Calculated properties

When cobalt nickel antimonide (Co₃NiSb₁₂) [R3̄] is calculated with r2SCAN, the elastic constant C11 is 162 GPa, the elastic constant C12 is 47.9 GPa, the elastic constant C13 is 54.8 GPa, the elastic constant C33 is 155 GPa, the elastic constant C44 is 63.5 GPa and the elastic constant C14 is -10.6 GPa.

When barium gallate [Ama2] is calculated with r2SCAN, the elastic constant C11 is 129 GPa, the elastic constant C12 is 64.9 GPa, the elastic constant C13 is 41.9 GPa, the elastic constant C22 is 163 GPa, the elastic constant C23 is 66.4 GPa and the elastic constant C33 is 122 GPa.

When Sr3BiGaO6 [P21/c] is calculated with r2SCAN, the elastic constant C11 is 179 GPa, the elastic constant C12 is 47.4 GPa, the elastic constant C13 is 49.1 GPa, the elastic constant C22 is 118 GPa, the elastic constant C23 is 48.4 GPa and the elastic constant C33 is 175 GPa.

We ran r2SCAN+rVV10 on Sb₂OSe₂ [C2/m] and found that its elastic constant C11 is 49.0 GPa, its elastic constant C12 is 8.3 GPa, its elastic constant C13 is 9.0 GPa, its elastic constant C22 is 113 GPa, its elastic constant C23 is 23.8 GPa and its elastic constant C33 is 54.9 GPa.

When barium phosphide (Ba₅P₈) [C2/m] is calculated with r2SCAN+rVV10, the elastic constant C46 is 7.9 GPa.

When ZnKB₃O₆ [P1̄] is calculated with r2SCAN, the elastic constant C24 is -7.0 GPa, the elastic constant C25 is 0.4 GPa, the elastic constant C26 is 21.2 GPa, the elastic constant C34 is -5.8 GPa, the elastic constant C35 is 36.8 GPa and the elastic constant C36 is 3.7 GPa.

When magnesium nickel iridium boride (Mg₃Ni₂Ir₃B) [P6̄2m] is calculated with r2SCAN, the elastic constant C11 is 291 GPa, the elastic constant C12 is 138 GPa, the elastic constant C13 is 115 GPa, the elastic constant C33 is 276 GPa and the elastic constant C44 is 79.5 GPa.

When ZrCl4 [P2/c] is calculated with r2SCAN+rVV10, the elastic constant C44 is 10.3 GPa, the elastic constant C55 is 7.0 GPa, the elastic constant C66 is 7.2 GPa, the elastic constant C15 is 2.8 GPa, the elastic constant C25 is -2.3 GPa and the elastic constant C35 is -6.3 GPa.

We ran r2SCAN+rVV10 on C₂₂H₂₈N₆O₈Zn [P1̄] and found that its elastic constant C24 is 1.8 GPa, its elastic constant C25 is -0.2 GPa, its elastic constant C26 is 0.8 GPa, its elastic constant C34 is -5.8 GPa, its elastic constant C35 is 31.1 GPa and its elastic constant C36 is -10.0 GPa.

We ran r2SCAN+U on MoO(PO4) [Cc] and found that its elastic constant C44 is 28.9 GPa, its elastic constant C55 is 77.1 GPa, its elastic constant C66 is 48.5 GPa, its elastic constant C15 is -67.0 GPa, its elastic constant C25 is 1.7 GPa and its elastic constant C35 is -24.8 GPa.

When zirconium zinc carbide (Zr₃ZnC) [Cmcm] is calculated with r2SCAN, the elastic constant C11 is 259 GPa, the elastic constant C12 is 86.7 GPa, the elastic constant C13 is 69.6 GPa, the elastic constant C22 is 181 GPa, the elastic constant C23 is 83.8 GPa and the elastic constant C33 is 261 GPa.

When C₂₀H₃₀MnN₁₆O₄S₂ [P1̄] is calculated with r2SCAN+rVV10, the elastic constant C11 is 17.2 GPa, the elastic constant C12 is 11.5 GPa, the elastic constant C13 is 12.1 GPa, the elastic constant C22 is 21.1 GPa, the elastic constant C23 is 13.0 GPa and the elastic constant C33 is 28.7 GPa.